{"compound": "SiF4 on the (0001) surface of ruthenium", "method": "detailed balance with unit sticking on optB88-vdW//rev-vdW-DF2", "remark": "the same calculation in rev-vdW-DF2 missed its lab check on binding energies", "log10 of the desorption rate constant in s⁻¹ (200 °C)": 12.2, "log10 of the desorption rate constant in s⁻¹ (300 °C)": 12.5, "log10 of the desorption rate constant in s⁻¹ (400 °C)": 12.7}
{"compound": "SiI3OH adsorbed on tetragonal MoSi2(110) with mixed Mo/Si termination", "method": "detailed balance with unit sticking on r2SCAN+rVV10//rev-vdW-DF2", "remark": "the same calculation in rev-vdW-DF2 missed its lab check on binding energies", "log10 of the desorption rate constant in s⁻¹ (200 °C)": -12.1, "log10 of the desorption rate constant in s⁻¹ (300 °C)": -6.9, "log10 of the desorption rate constant in s⁻¹ (400 °C)": -3.3}
{"compound": "SiCl3N(CH3)2 adsorbed on Co/Si-terminated CoSi(100)", "method": "detailed balance with unit sticking on rev-vdW-DF2", "remark": "this method missed its lab check on binding energies; an adsorbed state has a lower form, perhaps behind a barrier", "log10 of the desorption rate constant in s⁻¹ (200 °C)": 7.7, "log10 of the desorption rate constant in s⁻¹ (300 °C)": 9.4, "log10 of the desorption rate constant in s⁻¹ (400 °C)": 10.5}
{"compound": "adsorbed AlF2I on Al-terminated Al3Ta(110)", "method": "detailed balance with unit sticking on RPBE//rev-vdW-DF2", "remark": "the same calculation in rev-vdW-DF2 missed its lab check on binding energies", "log10 of the desorption rate constant in s⁻¹ (200 °C)": -0.3, "log10 of the desorption rate constant in s⁻¹ (300 °C)": 2.8, "log10 of the desorption rate constant in s⁻¹ (400 °C)": 4.9}
{"compound": "CO/CoAl(110) with mixed Al/Co termination", "method": "detailed balance with unit sticking on optB88-vdW//rev-vdW-DF2", "remark": "the same calculation in rev-vdW-DF2 missed its lab check on binding energies", "log10 of the desorption rate constant in s⁻¹ (200 °C)": -7.1, "log10 of the desorption rate constant in s⁻¹ (300 °C)": -3.2, "log10 of the desorption rate constant in s⁻¹ (400 °C)": -0.4}
{"compound": "AlH(N(CH3)2)2 adsorbed on Al-terminated θ-CuAl2(001)", "method": "detailed balance with unit sticking on optB88-vdW//rev-vdW-DF2", "remark": "the same calculation in rev-vdW-DF2 missed its lab check on binding energies", "log10 of the desorption rate constant in s⁻¹ (200 °C)": -8.5, "log10 of the desorption rate constant in s⁻¹ (300 °C)": -3.6, "log10 of the desorption rate constant in s⁻¹ (400 °C)": -0.2}
{"compound": "adsorbed SiO on Si-terminated CoSi2(111)", "method": "detailed balance with unit sticking on optB88-vdW//rev-vdW-DF2", "remark": "the same calculation in rev-vdW-DF2 missed its lab check on binding energies", "log10 of the desorption rate constant in s⁻¹ (200 °C)": -7.8, "log10 of the desorption rate constant in s⁻¹ (300 °C)": -3.6, "log10 of the desorption rate constant in s⁻¹ (400 °C)": -0.6}
{"compound": "Al(CH3)2Cl on the (211) surface of rhodium", "method": "detailed balance with unit sticking on RPBE//rev-vdW-DF2", "remark": "the same calculation in rev-vdW-DF2 missed its lab check on binding energies; some starts fell apart, so it may be short-lived", "log10 of the desorption rate constant in s⁻¹ (200 °C)": 3.2, "log10 of the desorption rate constant in s⁻¹ (300 °C)": 5.6, "log10 of the desorption rate constant in s⁻¹ (400 °C)": 7.2}
{"compound": "H2 adsorbed on Mo(111)", "method": "detailed balance with unit sticking on rev-vdW-DF2", "remark": "this method missed its lab check on binding energies", "log10 of the desorption rate constant in s⁻¹ (200 °C)": 12.4, "log10 of the desorption rate constant in s⁻¹ (300 °C)": 12.8, "log10 of the desorption rate constant in s⁻¹ (400 °C)": 13.0}
{"compound": "Br adatom on W(110)", "method": "detailed balance with unit sticking on RPBE//rev-vdW-DF2", "remark": "the same calculation in rev-vdW-DF2 missed its lab check on binding energies", "log10 of the desorption rate constant in s⁻¹ (200 °C)": -20.4, "log10 of the desorption rate constant in s⁻¹ (300 °C)": -14.4, "log10 of the desorption rate constant in s⁻¹ (400 °C)": -10.1}
{"compound": "HCN/Ti5Si3(0001) with mixed Si/Ti termination", "method": "detailed balance with unit sticking on optB88-vdW//rev-vdW-DF2", "remark": "the same calculation in rev-vdW-DF2 missed its lab check on binding energies; its magnetic state may differ from rev-vdW-DF2's; the program warned about an electronic state", "log10 of the desorption rate constant in s⁻¹ (200 °C)": -25.4, "log10 of the desorption rate constant in s⁻¹ (300 °C)": -17.9, "log10 of the desorption rate constant in s⁻¹ (400 °C)": -12.7}
{"compound": "SiH3N(C(CH3)(NCH3))(CH3) on Si-terminated NiSi2(111)", "method": "detailed balance with unit sticking on rev-vdW-DF2", "remark": "this method missed its lab check on binding energies", "log10 of the desorption rate constant in s⁻¹ (200 °C)": 8.1, "log10 of the desorption rate constant in s⁻¹ (300 °C)": 10.0, "log10 of the desorption rate constant in s⁻¹ (400 °C)": 11.3}
{"compound": "SiH3I/TiSi(210) adsorption system (Si-terminated surface, crystal axes chosen so that b < c < a)", "method": "detailed balance with unit sticking on r2SCAN+rVV10//rev-vdW-DF2", "remark": "the same calculation in rev-vdW-DF2 missed its lab check on binding energies", "log10 of the desorption rate constant in s⁻¹ (200 °C)": -2.1, "log10 of the desorption rate constant in s⁻¹ (300 °C)": 1.2, "log10 of the desorption rate constant in s⁻¹ (400 °C)": 3.5}
{"compound": "SiCl2 on (131)-oriented C54 TiSi2 with a mixed Si/Ti terminating layer (crystal axes chosen so that a < b < c)", "method": "detailed balance with unit sticking on rev-vdW-DF2", "remark": "this method missed its lab check on binding energies; some starts fell apart, so it may be short-lived", "log10 of the desorption rate constant in s⁻¹ (200 °C)": -18.3, "log10 of the desorption rate constant in s⁻¹ (300 °C)": -12.2, "log10 of the desorption rate constant in s⁻¹ (400 °C)": -7.9}
{"compound": "CpH adsorbed on Si-terminated IrSi(011) (axes b < a < c)", "method": "detailed balance with unit sticking on rev-vdW-DF2", "remark": "this method missed its lab check on binding energies", "log10 of the desorption rate constant in s⁻¹ (200 °C)": -0.7, "log10 of the desorption rate constant in s⁻¹ (300 °C)": 2.7, "log10 of the desorption rate constant in s⁻¹ (400 °C)": 5.0}
{"compound": "CH3Cl adsorbed on Ru/Si-terminated CsCl-type RuSi(110)", "method": "detailed balance with unit sticking on optB88-vdW//rev-vdW-DF2", "remark": "the same calculation in rev-vdW-DF2 missed its lab check on binding energies", "log10 of the desorption rate constant in s⁻¹ (200 °C)": 10.5, "log10 of the desorption rate constant in s⁻¹ (300 °C)": 11.2, "log10 of the desorption rate constant in s⁻¹ (400 °C)": 11.7}
{"compound": "NHCHCHNH/NiAl(110) with mixed Al/Ni termination", "method": "detailed balance with unit sticking on r2SCAN+rVV10//rev-vdW-DF2", "remark": "the same calculation in rev-vdW-DF2 missed its lab check on binding energies", "log10 of the desorption rate constant in s⁻¹ (200 °C)": -8.1, "log10 of the desorption rate constant in s⁻¹ (300 °C)": -3.4, "log10 of the desorption rate constant in s⁻¹ (400 °C)": -0.1}
{"compound": "adsorbed TaI5 on Si-terminated TaSi2(10-12)", "method": "detailed balance with unit sticking on optB88-vdW//rev-vdW-DF2", "remark": "the same calculation in rev-vdW-DF2 missed its lab check on binding energies; some starts fell apart, so it may be short-lived", "log10 of the desorption rate constant in s⁻¹ (200 °C)": -8.8, "log10 of the desorption rate constant in s⁻¹ (300 °C)": -4.1, "log10 of the desorption rate constant in s⁻¹ (400 °C)": -0.9}
{"compound": "adsorbed SiH3OC(CF3)(CHC(CF3)(O)) on Cu(111)", "method": "detailed balance with unit sticking on rev-vdW-DF2", "remark": "this method missed its lab check on binding energies", "log10 of the desorption rate constant in s⁻¹ (200 °C)": 10.5, "log10 of the desorption rate constant in s⁻¹ (300 °C)": 11.9, "log10 of the desorption rate constant in s⁻¹ (400 °C)": 12.9}
{"compound": "adsorbed SiBr3I on Si-terminated NbSi2(10-12)", "method": "detailed balance with unit sticking on rev-vdW-DF2", "remark": "this method missed its lab check on binding energies", "log10 of the desorption rate constant in s⁻¹ (200 °C)": 10.4, "log10 of the desorption rate constant in s⁻¹ (300 °C)": 11.4, "log10 of the desorption rate constant in s⁻¹ (400 °C)": 12.2}
{"compound": "SiI3CH2CHCH2 adsorbate on Ni-terminated δ-Ni2Si(100) (lattice axes b < a < c)", "method": "detailed balance with unit sticking on r2SCAN+rVV10//rev-vdW-DF2", "remark": "the same calculation in rev-vdW-DF2 missed its lab check on binding energies; some starts fell apart, so it may be short-lived", "log10 of the desorption rate constant in s⁻¹ (200 °C)": -8.3, "log10 of the desorption rate constant in s⁻¹ (300 °C)": -3.5, "log10 of the desorption rate constant in s⁻¹ (400 °C)": -0.1}
{"compound": "RuF4 adsorbed on Al-terminated RuAl(100)", "method": "detailed balance with unit sticking on r2SCAN+rVV10//rev-vdW-DF2", "remark": "the same calculation in rev-vdW-DF2 missed its lab check on binding energies", "log10 of the desorption rate constant in s⁻¹ (200 °C)": -70.6, "log10 of the desorption rate constant in s⁻¹ (300 °C)": -55.0, "log10 of the desorption rate constant in s⁻¹ (400 °C)": -44.1}
{"compound": "fluorine adatom on the silicon-terminated Mo5Si3(110) surface", "method": "detailed balance with unit sticking on RPBE//rev-vdW-DF2", "remark": "the same calculation in rev-vdW-DF2 missed its lab check on binding energies", "log10 of the desorption rate constant in s⁻¹ (200 °C)": -34.1, "log10 of the desorption rate constant in s⁻¹ (300 °C)": -25.6, "log10 of the desorption rate constant in s⁻¹ (400 °C)": -19.7}
{"compound": "AlClI2 adsorbed on Al/Ir-terminated IrAl(110)", "method": "detailed balance with unit sticking on RPBE//rev-vdW-DF2", "remark": "the same calculation in rev-vdW-DF2 missed its lab check on binding energies", "log10 of the desorption rate constant in s⁻¹ (200 °C)": -2.9, "log10 of the desorption rate constant in s⁻¹ (300 °C)": 0.6, "log10 of the desorption rate constant in s⁻¹ (400 °C)": 3.0}
{"compound": "C2H4 adsorbed on Si-terminated tetragonal WSi2(112)", "method": "detailed balance with unit sticking on r2SCAN+rVV10//rev-vdW-DF2", "remark": "the same calculation in rev-vdW-DF2 missed its lab check on binding energies", "log10 of the desorption rate constant in s⁻¹ (200 °C)": 0.6, "log10 of the desorption rate constant in s⁻¹ (300 °C)": 3.5, "log10 of the desorption rate constant in s⁻¹ (400 °C)": 5.5}
{"compound": "Zn adatom on Ir(111)", "method": "detailed balance with unit sticking on RPBE//rev-vdW-DF2", "remark": "the same calculation in rev-vdW-DF2 missed its lab check on binding energies", "log10 of the desorption rate constant in s⁻¹ (200 °C)": 0.9, "log10 of the desorption rate constant in s⁻¹ (300 °C)": 3.2, "log10 of the desorption rate constant in s⁻¹ (400 °C)": 4.8}
{"compound": "Co(CO)3(NO) on the (0001) surface of cobalt", "method": "detailed balance with unit sticking on rev-vdW-DF2", "remark": "this method missed its lab check on binding energies; a ligand is bound by another atom than usual; some starts fell apart, so it may be short-lived", "log10 of the desorption rate constant in s⁻¹ (200 °C)": -11.3, "log10 of the desorption rate constant in s⁻¹ (300 °C)": -5.9, "log10 of the desorption rate constant in s⁻¹ (400 °C)": -2.2}
{"compound": "AlBr/Al3Sc(111) with mixed Al/Sc termination", "method": "detailed balance with unit sticking on r2SCAN+rVV10//rev-vdW-DF2", "remark": "the same calculation in rev-vdW-DF2 missed its lab check on binding energies", "log10 of the desorption rate constant in s⁻¹ (200 °C)": -10.4, "log10 of the desorption rate constant in s⁻¹ (300 °C)": -5.9, "log10 of the desorption rate constant in s⁻¹ (400 °C)": -2.7}
{"compound": "CH3NCH2 on the (111) surface of nickel", "method": "detailed balance with unit sticking on rev-vdW-DF2", "remark": "this method missed its lab check on binding energies", "log10 of the desorption rate constant in s⁻¹ (200 °C)": 4.0, "log10 of the desorption rate constant in s⁻¹ (300 °C)": 6.3, "log10 of the desorption rate constant in s⁻¹ (400 °C)": 8.0}